Cp2MoH2(ads) → CpMoH2(ads) + Cp(ads) on Mo(110) with 6.8 O/nm² preadsorbed, 1.75 nm² cell by harmonic transition-state theory on optB88-vdW//rev-vdW-DF2 (remark: the same calculation in rev-vdW-DF2 missed its lab check on clean surfaces' barriers; an adsorbate's ring lies on the surface, and has nearly left its metal; may be too fast, as any rise to the separated fragments isn't counted) -> decadic logarithm of the forward rate coefficient in s⁻¹ at 200 °C 10.3, decadic logarithm of the forward rate coefficient in s⁻¹ at 300 °C 10.9, decadic logarithm of the forward rate coefficient in s⁻¹ at 400 °C 11.2
CH<sub>3</sub>CH<sub>2</sub>I* → C<sub>2</sub>H<sub>5</sub>* + I*, Rh(111), 2.5 Me-amd nm⁻² precoverage, 1.57 nm² cell, Me-amd: N,N'-dimethylacetamidinate by optB88-vdW//rev-vdW-DF2 (remark: the same calculation in rev-vdW-DF2 missed its lab check on clean surfaces' barriers; the clean surface's cell may differ in width) -> ΔΔE_TS (covered − clean, each vs. gas phase) 0.21 eV
amorphous oxide with a metal composition of In:Ga:Zn = 2:3:1, O atom (bonded to 3 In; 3.77 Å from the defect) at interstitial H (charge +1; as a hydroxyl; nearest metals Ga at 2.4 Å, Ga at 2.5 Å, Ga at 2.6 Å, In at 2.8 Å and Zn at 2.8 Å) by LAK on r2SCAN geometries (remark: such values missed their lab check; a learned potential made the glass) -> ¹⁷O NMR quadrupolar coupling parameter C_Q 4.04 MHz
amorphous oxide with a metal composition of In:Ga:Zn = 1:4:1, In atom (bonded to 6 O; 3.97 Å from the defect) at interstitial H (charge -1; as a hydroxyl; nearest metals Ga at 2.4 Å, In at 2.7 Å, Ga at 3.0 Å, Ga at 3.3 Å and Ga at 3.4 Å) by DFT-r2SCAN (remark: such values missed their lab check, which had only other elements; a learned potential made the glass; metals trap two of the electrons, and in HSE06 such forms are almost never as stable as charge +1; includes a lasting rearrangement of the glass) -> C_Q (e²qQ/h) of ¹¹⁵In -146 MHz, η (EFG) 0.79
bare tetragonal SrTiO3(001), SrO-ended, ordered monolayer of the alcohol C4H10O (R-OH → RO* + H*, R = butyl, H* on a surface anion), 4.95 molecules per nm², 3 per cell by rev-vdW-DF2 (remark: not checked against measurements) -> energy change per molecule on reaction of the gas with the uncoated surface (negative if energy is released) -1.45 eV, monolayer formation energy per unit area from the uncoated surface and the gas (negative if favourable) -7.2 eV/nm²
single interstitial W atom in a-LaAlO<sub>3</sub>, charge +5, Fermi level at mid-gap, mean over cells' lowest sites by DD-PBE0 on r2SCAN geometries (remark: not checked against measurements; a learned potential made the glass) -> E<sub>sol</sub> vs. isolated W atom -6.88 eV
scandium replacing one host atom in the outermost plane of the copper (110) surface by r2SCAN+rVV10 on rescaled rev-vdW-DF2 geometries (remark: the same calculation in rev-vdW-DF2 missed its lab check on pure metals) -> substitution energy of Sc for Cu relative to bulk Sc and bulk Cu -0.82 eV, segregation energy ΔE<sub>seg</sub> referenced to a like site 3.7 Å beneath the surface (negative values favour this site) -0.85 eV
surface reaction chd(ads) → cyclo[CH<sub>2</sub>CHCHCHCHCH](ads) + H(ads) on Ir(100), chd: 1,3-cyclohexadiene by harmonic transition-state theory on r2SCAN+rVV10//rev-vdW-DF2 (remark: the same calculation in rev-vdW-DF2 missed its lab check on barriers) -> decadic logarithm of the forward rate coefficient in s⁻¹ at 200 °C 13.0, decadic logarithm of the forward rate coefficient in s⁻¹ at 300 °C 13.1, decadic logarithm of the forward rate coefficient in s⁻¹ at 400 °C 13.1, base-10 logarithm of the per-site reverse rate constant in s⁻¹ at 300 °C and unit coverages 2.7, base-10 logarithm of the reactive sticking coefficient at 300 °C 0.0
4H-SiC [P63mc], Al on Si's site next to interstitial F, on the hexagonal site of Si, net spin 0 μB at charge 0 and 1 μB at charge -1, in a metastable form at charge 0 by DFT-r2SCAN (remark: one charge is never the lowest (negative U); this method missed its lab check) -> acceptor ionization energy (1−/0) 1.35 eV, (1−/0) thermodynamic transition level below the conduction band edge 1.26 eV
Si(CH<sub>2</sub>Cl)(CH<sub>3</sub>)<sub>2</sub>-OSiH<sub>3</sub> (cluster model of a silylated oxide or low-k film) undergoing Si-O bond cleavage by HF in water, 3 further explicit waters, etchant at 1 mol/L, associative path by ωB97M-V/C-PCM//B3LYP-D4 (remark: this method missed its lab check) -> Gibbs free energy of the reactant complex relative to the separated reactants at 25 °C 35.5 kJ/mol, Gibbs free energy change for forming the intermediate adduct from the separated reactants at 25 °C 116.7 kJ/mol, ΔG of the product complex vs. separated reactants (25 °C) 26.6 kJ/mol
adsorbate-free Pt(111), Cl atom (in Cl3Si; bonded to Si; one of 2 alike) of reacted SiHCl3 (split into Cl3Si (on Pt) and H (on Pt)), coverage 0.94 per nm² by r2SCAN+rVV10 (remark: other products may be lower) -> chlorine–silicon bond length 2.05 Å, z coordinate relative to the highest non-hydrogen atom of the slab without adsorbate 3.4 Å
gas-phase reaction NbH<sub>3</sub>Cl<sub>2</sub> + H<sub>2</sub> → NbH<sub>4</sub>Cl + HCl by r2SCAN-D4//ωB97X-D3(BJ) (remark: the same calculation in ωB97M-V missed its lab check on transition metals' reaction enthalpies) -> Δ<sub>r</sub>H(298 K) 210.1 kJ/mol
single Cl atom adsorbed on Hf(0001) by r2SCAN+rVV10 (remark: not checked against measurements; the program warned about an electronic state; the slab's magnetism may be an artefact) -> adsorption energy referenced to the isolated gas-phase atom (negative if bound) -5.336 eV
hydroxylated bixbyite In<sub>2</sub>O<sub>3</sub>(111) surface with 3.4 bridging OH groups per nm², C atom (in C2H3O2; bonded to 2 O and C) of reacted acetic acid (split into C2H3O2 (on In) and H (on O)), coverage 0.56 per nm² by r2SCAN+rVV10 (remark: other products may be lower) -> shortest C–O bond length 1.25 Å, length of the longest carbon–oxygen bond 1.28 Å, d_C-C 1.51 Å, z coordinate relative to the highest non-hydrogen atom of the slab without adsorbate 0.9 Å
amorphous HfF<sub>4</sub> (a-HfF<sub>4</sub>), ligand transfer F* + Zn(CH3)2 → CH3* + ZnF(CH3), which hands CH3 to a top Hf atom (originally bonded to 6 F), 1.39 nm² cell by ωB97M-V//r2SCAN+rVV10 (remark: r2SCAN+rVV10 missed its lab check on barriers; one site of one small amorphous model) -> reaction barrier with respect to the path's starting point 0.07 eV, energy of the transition state relative to the isolated reactants -0.43 eV, reverse reaction barrier with the products still adsorbed 0.24 eV, largest cumulative energy rise from any state to a later one on the reaction and desorption pathway 1.87 eV
the gas-phase abstraction NiCl2 + SiCl3 → NiCl + SiCl4 by collision theory for hard spheres 5 Å across (remark: not checked against measurements; no saddle was found, and the real rate may be far lower) -> log10 k<sub>∞</sub> at 100 °C (upper limit, k<sub>∞</sub> in cm³ molecule⁻¹ s⁻¹) -9.6, log10 k<sub>∞</sub> at 200 °C (upper limit, k<sub>∞</sub> in cm³ molecule⁻¹ s⁻¹) -9.5, log10 k<sub>∞</sub> at 300 °C (upper limit, k<sub>∞</sub> in cm³ molecule⁻¹ s⁻¹) -9.5, log10 k<sub>∞</sub> at 400 °C (upper limit, k<sub>∞</sub> in cm³ molecule⁻¹ s⁻¹) -9.4